With r2SCAN+rVV10, we obtain for the Fm-3m Rh(110)/Fm-3m CaF2(110) interface (remark: this method failed a lab check: work of separation) a W_sep of 1.26 J/m^2.
With r2SCAN+rVV10, we obtain for the Pbcn Mo2C(010)/P-1 HfZrO4(101) [baddeleyite (-101)] interface (remark: this method failed a lab check: work of separation) a W_sep of 2.26 J/m^2.
With r2SCAN meta-GGA, we obtain for an a-Hf0.5Si0.5O1.45N0.36 gate dielectric on GaN (remark: a learned potential made the glass) a ρ (insulator) of 5.66 g/cm^3 and a high-frequency dielectric constant of the insulator of 3.46.
Calculations on the Pmn21 Ag3PS4(110)/Pna21 MgGeN2(100) interface with r2SCAN+rVV10 yield a W_sep of 0.987 J/m^2, a shortest distance across the interface of 2.16 Å and an interface dipole of 0.642 eV.
With r2SCAN+rVV10 with HSE06 band edges, we obtain for the I4/mmm Na3PaF8(110)/Fd-3m Si(110) interface a band offset VBM(Na3PaF8) − VBM(Si) of -4.94 eV and a band offset CBM(Na3PaF8) − CBM(Si) of 0.251 eV.
With r2SCAN+rVV10 with HSE06 band edges, we obtain for the Fm-3m Fe3Al(111)/P-3m1 PtS2(0001) interface (remark: this method failed a lab check: a barrier's change between two metals on one substrate) a φBn of 0.946 eV and a φBp of 0.254 eV.
Calculations on the P42/mcm AgTaF6(102)/P3221 SiO2(10-11) interface, lattice match 2 with r2SCAN+rVV10 yield a shortest distance across the interface of 1.58 Å.
Calculations on Ni2 Si3 Zr2 (space group C2/m) with r2SCAN meta-GGA yield a cell volume per atom of 15 Å^3/atom.
Calculations on the P2/c InNbO4(110)/F-43m ZnTe(110) interface with r2SCAN+rVV10 yield a W_sep of 0.478 J/m^2, a shortest distance across the interface of 1.94 Å and an interface dipole of -0.00587 eV.
Calculations on MnFe3Si4 (space group R3) with r2SCAN meta-GGA yield a cell volume per atom of 11 Å^3/atom.
With r2SCAN+rVV10, we obtain for the P-6m2 NbN(10-10)/I4/mmm Ba3In2O6(001) interface a shortest distance across the interface of 2.03 Å and an interface dipole of 2.87 eV.
With r2SCAN+rVV10, we obtain for bilayer Pt2TlS3 (remark: this method failed a lab check: normal stiffness) a normal stiffness of 66.7 GPa/nm.
Calculations on Pmmn Ag3Sn(001) on Pnma SrCaGe(100), fit 3 with r2SCAN+rVV10 with HSE06 band edges (remark: this method failed a lab check: a barrier's change between two metals on one substrate) yield a φBn of 0.685 eV and a φBp of 0.172 eV.
With r2SCAN+rVV10 with HSE06 band edges, we obtain for the F-43m SiC(100)/Pa-3 RuSe2(100) interface a band offset VBM(SiC) − VBM(RuSe2) of -0.557 eV and a band offset CBM(SiC) − CBM(RuSe2) of 0.441 eV.
Calculations on Fm-3m ScSe(100) on Fd-3m ZnGa2O4(100) with r2SCAN+rVV10 yield a shortest distance across the interface of 1.92 Å and an interface dipole of -1.63 eV.
Calculations on Fm-3m Al(111) on P-3m1 MgBe2N2(0001), fit 3 with r2SCAN+rVV10 (remark: this method failed a lab check: work of separation) yield a W_sep of 1.09 J/m^2.